4H-SiC [P63mc], F on C's site next to Sc on Si's site, 4H polytype, charge +2, C1 symmetry, atom: the defect's F, with 2 Si and 1 Sc as neighbours / DFT (r2SCAN) / on-site force constant along the stiffest axis (all other atoms fixed): 12.5 eV/Å² / middle eigenvalue of the on-site force-constant matrix with all other atoms held fixed: 4.34 eV/Å² / lowest eigenvalue of the single-atom Hessian (all other atoms frozen): 2.94 eV/Å²